DFT results

Compound, Symmetry, Case, Theory, Remark, log10 of the vacancy concentration per host atom required to trap 50% of the Cl at 100 °C, log10 of the vacancy concentration per host atom required to trap 50% of the Cl at 400 °C, log10 of the vacancy concentration per host atom required to trap 50% of the Cl at 800 °C
ZrSi2 (zirconium disilicide), "Cmcm, orthorhombic", "chlorine trapped by the silicon vacancy, the lowest of the inequivalent Si sites", PBEsol on rescaled r2SCAN geometries, not checked against measurements; includes the vacancy's move to another kind of site, -51.7, -28.7, -18.1
V (vanadium), "Im-3m, cubic", Cl bound to a monovacancy, RPBE on rescaled r2SCAN geometries, "not checked against measurements; run without spin, though r2SCAN would give the crystal moments", -33.0, -18.9, -12.4
MoP (molybdenum phosphide), "P-6m2, hexagonal", chlorine trapped by the molybdenum vacancy, r2SCAN+rVV10 on rescaled r2SCAN geometries, not checked against measurements, -50.9, -28.7, -18.4
TaSi2 (tantalum disilicide), "P6222, hexagonal", chlorine trapped by the silicon vacancy, PBEsol on rescaled r2SCAN geometries, not checked against measurements, -79.3, -43.9, -27.6
MoSi2 (molybdenum disilicide), "I4/mmm, tetragonal", chlorine trapped by the molybdenum vacancy, PBEsol on rescaled r2SCAN geometries, not checked against measurements, -75.4, -42.0, -26.5